DFT results

rhombohedral MoTa4 in #166, +1.5% axial strain in the [11-20] direction
functional: TPSS
calculated band gap: 0.00 eV